crystal; system; theory; remark; result
α-cristobalite SiO₂(101) with a single-silanol surface concentration of 4.9 × 10¹⁴ cm⁻²; "reaction O-AlMe(OiPr)* + NH2 → O-Al(OiPr)(CH2)* + NH3 (hydrogen abstraction by a radical; following O-H* + AlMe2(OiPr) → O-AlMe(OiPr)* + CH4; the grafted Al is bonded to one O and one OH of the surface), calculated in a cell of 1.63 square nanometers"; transition-state theory on rev-vdW-DF2//r²SCAN+rVV10; "not checked against measurements; a lower path may exist; depends by tenths of an eV on whether the radical is hydrogen-bonded; depends on whether the radical takes a hydrogen bond"; "log_10 r for barrier crossing from the gas phase (r in s⁻¹ per unoccupied site, p = 1 Torr, T = 100 °C) 3.7; log_10 r for barrier crossing from the gas phase (r in s⁻¹ per unoccupied site, p = 1 Torr, T = 200 °C) 3.6; log_10 r for barrier crossing from the gas phase (r in s⁻¹ per unoccupied site, p = 1 Torr, T = 300 °C) 3.6; log_10 r for barrier crossing from the gas phase (r in s⁻¹ per unoccupied site, p = 1 Torr, T = 400 °C) 3.6"
F-terminated Si(100)-(2×1) (one F per dimer atom); "etch step (*Si)2(*SiF)SiF + HF(g) → (*Si)2SiF2 + *SiHF (HF breaking the Si-Si dimer bond; doped with As; As in place of a subsurface Si, two bonds from the site), computational cell spanning 1.18 nm² in the surface plane"; transition-state theory on r²SCAN+rVV10; "this method missed its lab check on barriers; a state is metallic, and so sensitive to the k-mesh; for very heavy doping, and the dopant's effect is uncertain by about 0.1 eV"; "common logarithm of the rate in s⁻¹ per empty site for crossing the barrier from the gas at 1 Torr and 25 °C -15.8; common logarithm of the rate in s⁻¹ per empty site for crossing the barrier from the gas at 1 Torr and 250 °C -7.7; common logarithm of the rate in s⁻¹ per empty site for crossing the barrier from the gas at 1 Torr and 600 °C -3.2; log₁₀ of the surface reaction rate constant k (s⁻¹) from the adsorbed state at 25 °C -13.0; log₁₀ of the surface reaction rate constant k (s⁻¹) from the adsorbed state at 250 °C -2.1; log₁₀ of the surface reaction rate constant k (s⁻¹) from the adsorbed state at 600 °C 3.7"
H-terminated Si₀.₅Ge₀.₅(001)-(2×1) at the in-plane lattice parameter of Si (−2.0% strain); "reaction SiH4(g) + H* → SiH3* + H2(g) (exchange with a surface group; the molecule's Si atom gives one of its own H atoms to the leaving group, and takes the surface's) at a surface Si atom, cell cross-section 2.36 nm² parallel to the surface"; transition-state theory on rev-vdW-DF2//r²SCAN+rVV10; "not checked against measurements; one random arrangement of the alloy"; "lg(r/s⁻¹) per free surface site, gas → TS, 1 Torr, 400 °C -10.2; lg(r/s⁻¹) per free surface site, gas → TS, 1 Torr, 600 °C -6.5; lg(r/s⁻¹) per free surface site, gas → TS, 1 Torr, 800 °C -4.1; lg(r/s⁻¹) per free surface site, gas → TS, 1 Torr, 1000 °C -2.5"
Ge(110) with a monolayer of H (one on each outermost Ge atom); etch step (*Ge)(*GeH)2GeH + HBr(g) → (*Ge)(*GeH)2GeBr + H2(g) (HBr replacing H), computational cell spanning 1.36 nm² in the surface plane; transition-state theory on RPBE//r²SCAN+rVV10; r2SCAN+rVV10 missed its lab check on barriers; "common logarithm of the rate in s⁻¹ per empty site for crossing the barrier from the gas at 1 Torr and 25 °C -17.0; common logarithm of the rate in s⁻¹ per empty site for crossing the barrier from the gas at 1 Torr and 250 °C -8.2; common logarithm of the rate in s⁻¹ per empty site for crossing the barrier from the gas at 1 Torr and 600 °C -3.4"
β-Si₃N₄(0001) surface with 6.0 NH₂ and 6.0 NH groups per nm²; "etch step (*N)2SiF2 + H2(g) → (*N)SiHF2 + *NH (H2 breaking the Si-N back bond; once the site has reacted with 1 HF; the site also has a dative bond to *NH2), simulation cell with a 1.50 nm² cross-section parallel to the surface"; transition-state theory on r²SCAN+rVV10; this method missed its lab check on barriers; "log10 of the pseudo-first-order rate constant in s⁻¹ per free site, from the gas at 1 Torr and 25 °C -25.2; log10 of the pseudo-first-order rate constant in s⁻¹ per free site, from the gas at 1 Torr and 250 °C -12.9; log10 of the pseudo-first-order rate constant in s⁻¹ per free site, from the gas at 1 Torr and 600 °C -6.4"